Simulation summary

| Formula | Symmetry | System | Method | Remark | Result |
|---|---|---|---|---|---|
| HfZrO$_{4}$ | #7 | Ga$_{Hf}$-Ti$_{Hf}$, polar orthorhombic phase, Hf and Zr in alternate (001) planes, charge 0, spin 1/2, about C1 symmetry, nucleus: Zr with 7 O at 2.03 to 2.29 Å, 3.53 Å from the atom with the most spin | r2SCAN on HSE06 geometries | not checked against measurements; a lower, rearranged state exists | quadrupole coupling eQVzz/h of ⁹¹Zr -27.9 MHz |
| diamond cubic Si | #227 | Au$_{Si}$-Sb$_{Si}$, charge 0, spin 1, about C3v symmetry, nucleus: Au with 3 Si at 2.39 to 2.40 Å and 1 Sb at 2.62 Å, part of the defect and with the most spin | r2SCAN on HSE06 geometries | transition-metal guests' couplings missed their lab check; the ground state is unsure; the orbital term is left out, and may be large | isotropic ¹⁹⁷Au hyperfine coupling a -50.6 MHz; axial ¹⁹⁷Au hyperfine coupling b (A∥ = a + 2b) -10.3 MHz |
| m-ZrO$_{2}$ | - | C$_{O}$-Sr$_{Zr}$, charge +2, at a 3-fold site of O, C1 symmetry | HSE06 at r2SCAN's lattice | the structure may be metastable in r2SCAN | mean distance from C to 2 O neighbours (for the defect's C) 1.301 Å |
| wurtzite ZnO | #186 | V$_{Zn}$-H$_{i}$, net spin 2 μB at charge +1 and 1 μB at charge 0 | DD-r2SCAN + one-dimensional multiphonon theory with HSE06 coupling | the carrier changes its orbital on the way; from an extrapolated curve; such values missed their lab check badly, and real capture can be far faster | direct multiphonon capture cross-section at 300 K (hole capture at charge 0) 1.8e-14 cm² |
| m-phase HfO$_{2}$(010) film between TiN(001) contacts with 3.7 added oxygen atoms per square nanometer | - | Hf atom (bonded to 7 O at 2.15 to 2.28 Å and 1 N at 2.19 Å; bonded to the added N; 3.1 Å into the monoclinic HfO2(010) from the electrode's outer plane) at N on O's site (2.1 Å into the monoclinic HfO2(010) from the electrode's outer plane) in a stack | LAK ΔSCF on r2SCAN geometries | atoms' shifts narrowly missed their lab check; one small model of the interface; without the defect, a final state screened by an electron from the metal, up to 1 eV under the poorly screened one; the frozen core made Hf's shifts 21% too large in test molecules | core-level Hf 4f binding-energy shift (relative to the same atom without the defect) -0.21 eV |
| an As vacancy near the interface of pseudomorphic In0.5Al0.5As on In0.5Ga0.5As(001) | - | 8.1 Å into the In0.5Al0.5As from interface 2, at a site bonded to 2 Al + 2 In | HSE06 | one site in one model; the defect moves or rebonds away from this site; includes a wider rearrangement of the stack; not converged with the cell's size; this method missed its lab check | effective correlation energy U (charge -2) -0.20 eV |
| Ti(CH$_{3}$)Cl$_{3}$* + SiI$_{3}$* → Ti(CH$_{3}$)Cl$_{2}$* + SiClI$_{3}$* step on the (0001) surface of Ti$_{5}$Si$_{3}$ with mixed Si/Ti termination | - | - | harmonic transition-state theory on r2SCAN+rVV10//rev-vdW-DF2 | the same calculation in rev-vdW-DF2 missed its lab check on barriers; run without spin, with rev-vdW-DF2's change with spin added; the program warned about an electronic state; only an estimate, as no saddle converged | log10 of the forward rate constant in s⁻¹ (200 °C, per site at unit coverages) -6.9; log10 of the forward rate constant in s⁻¹ (300 °C, per site at unit coverages) -3.5; log10 of the forward rate constant in s⁻¹ (400 °C, per site at unit coverages) -1.1 |
| Ca-doped polar orthorhombic Hf$_{0.5}$Zr$_{0.5}$O$_{2}$ (Pca2₁) with Ca on 6.25% of cation sites and charge-compensating vacancies on 3.12% of O sites | - | (111) film at -2% biaxial strain, one quasi-random Hf15Zr15Ca2O62 cell, uniform polarization reversal with oxygen crossing the cation planes, through Pbcm | r2SCAN+rVV10 | not checked against measurements | switching barrier 127.7 meV per formula unit; energy of the reversed state relative to the start, with the dopants left in place 2.4 meV per formula unit; spontaneous polarization (half the charge switched along c) 63.2 μC/cm²; spontaneous polarization (normal to the film) 37.6 μC/cm² |
| organosilicate glass (SiCOH) with CH2 as a quarter of its bridges (modelled as Si32C16O48H32) | - | reaction Si-C + HBr → Si-Br + H-C of one molecule with one Si-C bond, at one 1.87 Å bond picked for a low transition state, with the attacked Si bonded to 2 O and 2 C, and the leaving C to 2 H and 2 Si at angles of 108°, 108° and 120° to the bond, with the molecule beside it, before it reacts | r2SCAN+rVV10 | the glass is a bond-switching model | Bader charge of the attacked Si 3.03 e; Bader charge of the leaving C -1.44 e; Bader charge of the molecule's Br -0.42 e; Bader charge of the transferred H 0.37 e |
| θ-Al$_{2}$O$_{3}$ | - | S$_{i}$ migration, path: the lowest for long-range travel along one line, charge 0 | PBEsol | not checked against measurements | migration barrier 0.18 eV; migration volume (positive if pressure raises the barrier) 1.9 Å³; slope of the migration barrier with tensile biaxial strain in the (001) plane 57 meV/%; slope of the migration barrier with tensile strain under uniaxial stress along [100] 22 meV/% |
| NiSi | Pnma | randomly placed Sn atoms on Si sites, 3.1 per 100 lattice sites, or 6% of the Si sites | PBEsol | - | root-mean-square displacement of the atoms from their lattice sites 0.08 Å; largest principal strain against the perfect crystal at equal volume (in any cell, uncertain by up to 2 points) 0.9 % |
| KNbO$_{3}$ crystallized in a perovskite lattice | - | (110) film at 0% biaxial strain, space group R3m, pseudocubic axes a ≤ b | PBEsol on r2SCAN+rVV10 geometries | not checked against measurements; one mode may be slightly unstable | mean Born effective charge of K along a 1.16 e; mean Born effective charge of K along b 1.16 e; mean Born effective charge of K along c 1.16 e; mean Born effective charge of Nb along a 7.93 e; mean Born effective charge of Nb along b 7.93 e; mean Born effective charge of Nb along c 7.95 e |
| am-In$_{2}$O$_{3}$ | - | O atom (bonded to 4 In; 3.10 Å from the defect) at an O vacancy (charge +2; the missing O was bonded to 3 In; nearest metals In at 2.2 Å, In at 2.3 Å, In at 2.4 Å, In at 3.1 Å and In at 3.2 Å) | r2SCAN | not checked against measurements; a learned potential made the glass; without the cell's charged background, about 0.2 eV higher per unit of positive charge; with the core hole its sign may differ | initial-state O 1s binding-energy shift (relative to its element's mean in the defect-free film) 0.48 eV; initial-state O 1s binding-energy shift (relative to the same atom without the defect) 0.12 eV |
| aqueous cleavage of the Si-Si bond of SiF-Si at a corner of a ten-atom silicon cage capped with H, as on a (111) face (a cluster model of silicon), by OH⁻ with N(CH$_{3}$)$_{4}$⁺ | - | 3 further explicit waters, etchant at 1 mol/L, its parts already together, associative path | r2SCAN-D4/SMD//B3LYP-D4 | this method missed its lab check; the change with temperature is unreliable | log10 of the Eyring rate per bond in s⁻¹ (80 °C, 1 mol/L of preassociated etchant) 5.0 |
| Cu(CF3C(O)CC(CF3)O)(hfac) adsorbed on Al/Cu-terminated η2-CuAl(001) (axes b < c < a) | - | hfac: hexafluoroacetylacetonate | rev-vdW-DF2 | this method missed its lab check; some starts fell apart, so it may be short-lived | formation energy (against Cu(s), H2O(g), CH4(g), HF(g) and H2(g)) 15.34 eV |
| In diffusion along the Cu(111)/Ti-terminated TiN(111) coincidence interface | - | matched at 4:3 surface cells, rotated by 30°, TiN strained by -2.4% and -2.4% | r2SCAN | this method missed its lab check; an idealized interface | energy of the substitutional In above the most stable state of In there 0.00 eV; energy of the pair of substitutional In and a vacancy on Cu sites above the most stable state of In there 0.45 eV |
| aqueous cleavage of the Si-O bond of Si(CH3)2-O in the ring Si(CH3)2O(SiH2O) (a cluster model of a low-k organosilicate) by water | - | 3 further explicit waters, in pure water, associative path | PBE0-D3(BJ)/SMD//B3LYP-D4 | this method missed its lab check | Gibbs energy barrier at 25 °C (largest rise from the reactants or any minimum reached first) 53.3 kJ/mol; log10 of the Eyring rate per bond in s⁻¹ (25 °C, in pure water) 3.5 |
| perovskite BaTiO$_{3}$ with 2 K on the Ba site and 1 O vacancy in 8 formula units | - | lowest arrangement found, stress-free, space group Cm, pseudocubic axes a ≤ b ≤ c, single domain at 0 K and fixed strain | r2SCAN+rVV10 with PBEsol's Born charges and ε∞ | this method missed its lab check; the cell is polar, so this may be a frozen ferroelectric's response | mean static permittivity 41.9; static permittivity along a 50.4; static permittivity along b 50.4; static permittivity along c 24.8 |
| InGaZnO4 (R3m) with Ti on 4% of the In sites (4.9×10²⁰ cm⁻³) | - | crystal with Ga and Zn in separate layers, periodic array of neutral dopants, at the undoped r2SCAN lattice, no spin-orbit coupling | r2SCAN | the same calculation in HSE06 missed its lab check | rise of the absorption edge (undoped host with as many electrons in rigid bands) 0.794 eV; optical effective mass (undoped host with as many electrons in rigid bands) 0.354 m_e; unscreened plasma energy (undoped host with as many electrons in rigid bands) 1.38 eV |
| Rh atom inserted into amorphous Si$_{2}$N$_{2}$O | - | charge +2, Fermi level at mid-gap, mean over cells' lowest sites | DD-PBE0 on r2SCAN geometries | not checked against measurements; a learned potential made the glass; the guest binds to a flaw of the glass in some cells | solution energy (against a free Rh atom) -0.29 eV |
| In-doped polar orthorhombic HfO$_{2}$ (Pca2₁) with In on 6.25% of cation sites and charge-compensating vacancies on 1.56% of O sites | - | (001) film at +2% biaxial strain, one quasi-random Hf30In2O63 cell, uniform polarization reversal with the polar and spacer layers swapping roles | r2SCAN+rVV10 | not checked against measurements | energy of the reversed state relative to the start, with the dopants left in place 2.3 meV per formula unit; spontaneous polarization (half the charge switched along c) 43.8 μC/cm² |
| LiIr$_{3}$ | #44 | - | PBEsol | not checked against measurements | squared Drude plasma energy (along a) 56.6 eV²; squared Drude plasma energy (along b) 21.8 eV²; squared Drude plasma energy (along c) 31.0 eV² |
| an SnS-type monolayer of Si2STe (Si and S above, Si and Te below) | - | uniform polarization reversal at fixed lattice, s is the path length over all atoms | r2SCAN+rVV10 | not checked against measurements; the gap closes away from the polar form, so it's sensitive to the k-mesh | energy relative to the start at s = 0.34 Å 274.2 meV per 4-atom cell; energy relative to the start at s = 0.7 Å 334.8 meV per 4-atom cell; energy relative to the start at s = 1.15 Å 360.2 meV per 4-atom cell; energy relative to the start at s = 1.57 Å 122.7 meV per 4-atom cell; energy relative to the start at s = 2.01 Å -265.1 meV per 4-atom cell; energy relative to the start at s = 2.35 Å 17.5 meV per 4-atom cell |
| orthorhombic Hf0.5Zr0.5O2(100) on amorphous Al2O3 | - | Al atom (bonded to 5 O at 1.82 to 2.02 Å; 2.9 Å from the defect's centre; 2.3 Å into the amorphous Al2O3 from the interface) at interstitial O (charge 0; 4.1 Å into the amorphous Al2O3 from the interface) in a stack | HSE06 ΔSCF | atoms' shifts narrowly missed their lab check; one small model of the interface; the alloy is an ordered stand-in; a lower structure may be missing; the frozen core made Al's shifts 12% off in test molecules | core-level Al 2p binding-energy shift (relative to the mean line inside the amorphous Al2O3 without the defect) 0.52 eV |